DFT results

Calculations on a Ga atom (bonded to 4 O; 3.72 Å from the defect) at interstitial H (charge -1; as H on metal; nearest metals In at 1.8 Å, In at 2.2 Å, Zn at 2.8 Å, In at 3.2 Å and Ga at 3.4 Å) in a-InGaZnO (In:Ga:Zn = 3:2:1) with HSE06 on r²SCAN geometries (remark: such values missed their lab check; a learned potential made the glass; usually not the lowest form at this charge) yield a quadrupole coupling C_Q of ⁷¹Ga of 14.2 MHz.

Calculations on a Ga atom (bonded to 4 O; 3.39 Å from the defect) at interstitial H (charge -1; as H on metal; nearest metals Zn at 1.7 Å, Ga at 1.8 Å, Ga at 2.7 Å, Zn at 2.8 Å and Zn at 3.0 Å) in amorphous Ga-Zn-O with Ga:Zn = 1:2 with r2SCAN (remark: such values missed their lab check; a learned potential made the glass; usually not the lowest form at this charge; includes a lasting rearrangement of the glass) yield a quadrupole coupling C_Q of ⁷¹Ga of -13.0 MHz and a field-gradient asymmetry η of 0.53.